Computed values

Crystal	Symmetry	Case	Functional	Remark	Result
Bi2InTe3	P-3m1	-	r2SCAN+rVV10	-	density 7.58 g/cm³; energy above competing phases 41 meV/atom; cohesive energy 2.80 eV/atom; states at Fermi level 0.09 per eV per atom
tetragonal Fe4Re	I4/mmm	-	r2SCAN meta-GGA	-	density 11.16 g/cm³; energy above competing phases 17 meV/atom; cohesive energy 5.22 eV/atom; states at Fermi level 0.44 per eV per atom
monoclinic H3O2Fe2As4F25	P2_1/m	-	r2SCAN+U+rVV10	-	calculated least direct gap 3.34 eV
hexagonal Cu3Co2La	P6/mmm	double counting: fixed, bands: pbesol, kelvin: 600	PBEsol+DMFT at 600 K with a fixed double counting	-	magnetic ions' share of the states at the poorer edge of the gap by DMFT, taken as 0 if there is no gap or a wide band sets it 0.00 %
orthorhombic Sn4CrTi2	Cmce	-	r2SCAN meta-GGA	-	net moment 0.00 μB/atom
LiMgGe3N5	Cc	no spin	r2SCAN meta-GGA	-	density 4.72 g/cm³; cohesive energy 4.42 eV/atom
monoclinic Cu4SrO3	C2/m	-	r2SCAN meta-GGA	-	volume 14.4 Å³/atom
tetragonal GaRu3Fe2	P4/mmm	-	r2SCAN meta-GGA	-	shear modulus 118 GPa; Young's modulus 302 GPa
monoclinic NiBi2O5	P2_1/c	-	r2SCAN+U+rVV10	-	density 9.00 g/cm³; energy above competing phases 57 meV/atom
MnAl9Si2	P-3m1	(01-13) surface	r2SCAN meta-GGA	-	surface energy 0.95 J/m2
tetragonal V2BaAs2	I4/mmm	-	r2SCAN meta-GGA	-	largest atomic moment 1.55 μB; magnetisation 0.00 T; size of the spin polarisation at Fermi level 0.00 %; lead of parallel spins over the best other order -112.3 meV per magnetic atom
AgNbO3	C2/c	-	G0W0 from r2SCAN (with r2SCAN's spin-orbit coupling added)	-	calculated least direct gap by G0W0 with spin-orbit coupling 3.95 eV; calculated excess of the least direct gap over the band gap by G0W0 with spin-orbit coupling 0.10 eV
cubic IrCo3O6	Ia-3	-	r2SCAN meta-GGA	-	energy of formation -1.07 eV/atom
Sc2FeCo	I4/mmm	-	r2SCAN meta-GGA	the magnetic order is undecided	net moment 0.41 μB/atom
tetragonal TcTa2O7	I-4m2	u: 3.0, j: 0.4, double counting: following, bands: r2scan, kelvin: 600	r2SCAN+DMFT at 600 K with U = 3 eV and J = 0.4 eV	-	magnetic ions' share of the states at the poorer edge of the gap by DMFT, taken as 0 if there is no gap or a wide band sets it 0.00 %
CoPd3As2	P-62m	(10-12) surface, no spin	r2SCAN meta-GGA	-	work function 4.70 eV